| compound | system | method | result |
|---|---|---|---|
| bare NiSi(010), in the setting Pnma, whose b is the shortest axis | recoil ejection of Si from the surface, kick 25° from the outward normal at a random open azimuth to the Si atom, which has 4 Si-Ni and 1 Si-Si bonds to the surface and lies 0.01 Å below the highest atom, 1.13 nm² cell at 0 K, one trajectory after a recoil of 9.137 eV | r2SCAN molecular dynamics | potential energy gain after 8.03 fs 0.57 eV; potential energy gain after 15.21 fs 1.39 eV; potential energy gain after 22.84 fs 2.30 eV; potential energy gain after 31.05 fs 3.25 eV; potential energy gain after 41.58 fs 4.15 eV; potential energy gain after 54.81 fs 4.85 eV |
| hydroxylated monoclinic HfO2(-111), with 2.3 terminal OH and 2.3 bridging OH per nm², then modified (OH replaced by Br: 3.1 per nm²) | recoil ejection of HfBr from the surface, kick along the outward normal to the group HfBr as a whole with ligands that it shared with its neighbours, which has 5 Hf-O, 1 Hf-Br and 1 Br-Hf bonds to the surface and whose Hf lies 2.05 Å below the highest atom, 1.31 nm² cell at 0 K, one trajectory after a recoil of 23.82 eV | r2SCAN molecular dynamics | potential energy gain after 13.3 fs 1.76 eV; potential energy gain after 25.3 fs 4.14 eV; potential energy gain after 38.8 fs 6.57 eV; potential energy gain after 55.3 fs 9.14 eV; potential energy gain after 73.3 fs 12.19 eV; potential energy gain after 94.3 fs 14.67 eV |